Computed values

Task: estimate the PBE+D3(BJ) result for NbWMo₂S₈ (No. 25) (uniaxial [100] strain of -3%) (remark: doubtful).
Answer: electronic DOS in a window of about ±0.4 eV centered on the Fermi energy 0.234 states/eV per atom